First-principles data

According to r2SCAN meta-GGA, Pd5SnBi [P4/mmm] has a small-sphere absorption in water over the 400–700 nm range of 19 μm²/μm³ and a small-sphere absorption in water over the 700–1350 nm range of 4.1 μm²/μm³.

At the r2SCAN + SOC level, VCs3F8 [No. 186] shows a spin splitting ΔE_VB of 0.00 meV and an energy separation of the spin-split conduction bands of 0.00 meV.

According to r2SCAN meta-GGA, CoCa3N3 [No. 176] has a Co NQCC (absolute value) of 110 MHz, a highest zero-field quadrupole resonance frequency of the Co nuclei of 23.6 MHz, a V_zz(N) of -1.61 ×10²¹ V/m², a η of the EFG at N of 0.71, a N NQCC (absolute value) of 0.798 MHz and a highest zero-field quadrupole resonance frequency of the N nuclei of 0.740 MHz.

At the r2SCAN meta-GGA level, SrAgAlSn2 [I-4m2] shows a Bader partial charge averaged over Sr sites of 1.42 e, a Bader partial charge averaged over Ag sites of -0.45 e, a Bader partial charge averaged over Al sites of 0.93 e and a Bader partial charge averaged over Sn sites of -0.95 e.